Calculated properties

Calculations on HfTh6CeO16 (space group F-43m, no. 216) with DFT (r2SCAN) yield an average volume per atom of 14.3 Å3/atom.
Calculations on the (001) surface of AuHf8C4PBr7 (space group Cm) with the study of adsorption in HSE06+D4 (starting from r2SCAN's structures) yield a ΔE_H* (HSE06+D4) of -0.03 eV, an OH adsorption energy (HSE06+D4) of 0.59 eV and a ΔΔE_ads(H − OH) with the D4-corrected HSE06 hybrid functional of -0.62 eV.
Calculations on a (11-20) slab of Au3Cu2K (space group P6/mmm, no. 191) with r2SCAN+rVV10 yield a workfunction of 4.13 eV.
Calculations on Zn10CdMg9O20 (space group Pm, no. 6) with DFT (r2SCAN) yield a high-frequency dielectric constant ε_∞ (r2SCAN) of 3.51.
With DFT (r2SCAN), we obtain for CrTaB2 (space group Cmcm, no. 63) a maximum atomic magnetic moment μ_max of 1.00 μB, a volume magnetization μ_0M of 0.00 T, a Fermi-level spin polarization magnitude of 0.00 % and a min(E_non-FM) − E_FM of -5 meV per magnetic atom.
Calculations on a (102) slab of ZrHfBa2N4 (space group P4/nmm, no. 129) with DFT (r2SCAN) (remark: on (102), C next to Hf, H to N) yield a DFT-r2SCAN energy of side-by-side CH4 dissociation products of -0.70 eV.
Calculations on Ga2NiCo (space group Fm-3m, no. 225) with DFT (r2SCAN) yield an average volume per atom of 11.9 Å3/atom.
Calculations on SrCaZn2O4 (space group P21/m) with DFT (r2SCAN) yield a ρ of 5.20 g cm⁻³, a formation energy with respect to competing phases of 26 meV atom⁻¹ and a cohesive energy per atom of 4.62 eV/atom.
With r2SCAN+rVV10, we obtain for Hf2Ni2SnGe (space group P-4m2) an average volume per atom of 17.4 Å3/atom.
With DFT (r2SCAN), we obtain for Ir5Ge3 (space group I4/mcm) a formation energy from the elements of 0.12 eV/atom.
Experiment gives CaAl4O7 (C2/c) a formation enthalpy of -3999.1 kJ/mol (298 K). Calculations on monocalcium dialuminate (space group Cmcm, no. 63) with DFT (r2SCAN) yield a formation energy from the elements of -3.22 eV/atom.
Calculations on a (0001) slab of TaNaS2 (space group P-6m2, no. 187) with DFT (r2SCAN) yield an ionisation energy of 2.02 eV.
With hybrid DFT (HSE06), we obtain for In3CdMgCu3Si4S16 (space group Pc, no. 7) a bandgap calculated with spin–orbit coupling (SOC) of 2.74 eV.
Calculations on TiTa2Co2CuInSn2 (space group Imm2) with DFT (r2SCAN) yield a net magnetic moment μ of 0.00 μ_B/atom.
With DFT (r2SCAN), we obtain for Ga2Zr6C (space group P21/c, no. 14) a bulk modulus B_0 of 107 GPa.
With an estimate of Ce³⁺'s light (r2SCAN+U ΔSCF and a learned potential's force constants, scaled to measurement), we obtain for Al2Sr3Li2ON4 (space group P21/c, no. 14) an estimated Ce³⁺ 5d→4f emission energy of 1.78 eV.